Simulation summary

Task: estimate the r²SCAN result for LaCu2SiP [I4mm].
Answer: imaginary part of the dielectric constant due to interband transitions at 3 eV 16 and imaginary part of the dielectric constant due to interband transitions at 5 eV 7.7

Task: estimate the r²SCAN result for PtPdLa<sub>2</sub>Si<sub>4</sub> [Amm2, no. 38].
Answer: imaginary part of the dielectric constant due to interband transitions at 0.5 eV 47, imaginary part of the dielectric constant due to interband transitions at 0.75 eV 34, imaginary part of the dielectric constant due to interband transitions at 1 eV 24, imaginary part of the dielectric constant due to interband transitions at 1.25 eV 18, imaginary part of the dielectric constant due to interband transitions at 1.5 eV 17 and imaginary part of the dielectric constant due to interband transitions at 2 eV 16